amorphous InGaZnO$_4$ with a low mass density of 5.24 g cm⁻³, O atom (bonded to 1 In and 2 Ga at 1.85 to 2.11 Å), quenched structure 8, no defects by LAK on r²SCAN geometries (remark: such values missed their lab check; a learned potential made the glass) -> ¹⁷O QCC (C_Q) 5.33 MHz